DFT results

Within DFT-r2SCAN, an O atom (bonded to 2 In, 1 Ga and 1 Zn; 3.98 Å from the defect) at interstitial H (charge +1; as a hydroxyl; nearest metals Ga at 2.3 Å, Ga at 2.6 Å, In at 2.8 Å, Zn at 2.9 Å and In at 3.0 Å) in amorphous InGaZnO4 (cooled at 3 K/ps) (remark: not checked against measurements; a learned potential made the glass; includes a lasting rearrangement of the glass; without the cell's charged background, about 0.2 eV higher per unit of positive charge; with the core hole its sign may differ) is found to have an initial-state O 1s binding-energy shift (relative to its element's mean in the defect-free film) of -0.54 eV and an initial-state O 1s binding-energy shift (relative to the same atom without the defect) of -0.32 eV. Within DFT-r2SCAN, an O atom (bonded to 2 In and 1 Ga; to 3 In and 1 Ga without the defect; 3.87 Å from the defect) at an O vacancy holding one H (charge -1; as H on metal; the missing O was bonded to 3 In; nearest metals In at 1.9 Å, In at 2.0 Å, In at 2.4 Å, In at 3.0 Å and Ga at 3.5 Å) in amorphous multicomponent oxide with In, Ga and Zn cations in a mole ratio of 3:2:1 (remark: not checked against measurements; a learned potential made the glass; metals trap two of the electrons, and in HSE06 such forms are almost never as stable as charge +1; without the cell's charged background, about 0.2 eV higher per unit of positive charge; with the core hole its sign may differ) is found to have an initial-state O 1s binding-energy shift (relative to its element's mean in the defect-free film) of -0.11 eV and an initial-state O 1s binding-energy shift (relative to the same atom without the defect) of -0.38 eV.